Calculated properties

DFT-r2SCAN run on Sc3GaO (P63/mmc), In substituting for Ga, 1 in 6 finished: a = 6.152 Å, c lattice constant = 5.126 Å, average distance from the dopant site to its 12 nearest neighbors = 3.122 Å, lattice volume change on a per-atom basis = 1.356 %
HSE12s run on rhombohedral RhNiF6 (R-3), (10-10) surface, slab thickness = 4.3 Å (remark: doubtful: this k-mesh is coarse for a metal) finished: ionization potential = 8.59 eV
DFT-r2SCAN run on rutile tin dioxide, P_O center, dopant: P, 3.12% finished: calculated largest Eg near the Fermi energy = 0.903 eV, calculated E_gap (HOMO-LUMO) = 0.903 eV [observed: undoped SnO2 (tetragonal, P42/mnm): band gap = 3.6 eV]
HSE12s run on trigonal In3Co2Zr3 (P31m), In_i[0] center, 24-site supercell finished: density of electronic states g(E) within roughly 0.4 eV on either side of the Fermi level = 0.435 states/eV per atom
DFT (LDA) run on trigonal VCsS2O8 (P-3), v_O[0] center (4-fold site), 36-site supercell finished: total spin magnetic moment of the cell = 6 μB, maximum spin magnetic moment on a single atom = 2.035 μB
DFT-PBEsol run on trigonal ReLi2Br6 (P-31m), nanosheet, 1-layer (remark: not the ground state) finished: net spin moment = 0.33 Bohr magnetons per atom
DFT-PBEsol run on Ga4NP3 (P3m1), (11-20) surface, 7.4 Å film finished: E_vac − E_CBM = 4.03 eV
DFT-PBEsol run on LaZrGe (I4/mmm), Ga substituting for Ge, 1 in 10 finished: density of electronic states g(E) within roughly 0.4 eV on either side of the Fermi level = 1.206 states/eV per atom
SCAN+rVV10 run on SnTe2 (R-3m) finished: average volume per atom = 31.2 Å3/atom
r²SCAN+rVV10 run on Ti5C4O (R-3m), neutral C vacancy (site 2 of 2), 40-atom cell, from the pure elements finished: E_form = 1.07 eV
DFT-HSE06 run on monoclinic Zr2Hf3CN4 (C2/m) finished: density of electronic states g(E) within roughly 0.4 eV on either side of the Fermi level = 0.234 states/eV per atom
DFT-PBEsol run on orthorhombic GaAlAu6Sr4 (Fmm2) finished: E_form = -0.66 eV per atom
rev-vdW-DF2 run on monoclinic InIrO4 (P2/c), In_Ir[0] center, 24-site supercell finished: density of electronic states g(E) within roughly 0.4 eV on either side of the Fermi level = 0.578 states/eV per atom
DFT-HSE06 run on pseudowollastonite-type strontium metasilicate, Y_Sr center (site 1 of 2), 1-in-6 replacement (remark: doubtful: it includes the strain energy of another functional's geometry) finished: energy of substitution = 2.00 eV
DFT-PBEsol run on tetragonal Nb3Ta2Zr (P4/mmm), N_i[0] center, 24-atom supercell, elemental reference states finished: E_form = -3.53 eV
DFT-HSE06 run on trigonal diplatinum silicide (Pt2Si) (P31m), Co_Pt center (4-fold site), 1-in-18 replacement finished: density of electronic states g(E) within roughly 0.4 eV on either side of the Fermi level = 0.221 states/eV per atom